Pd5Sn [Cmmm] by r2SCAN meta-GGA -> average volume per atom 16 A^3/atom
SrZrN2 [I41/amd] by r2SCAN meta-GGA -> average volume per atom 15 A^3/atom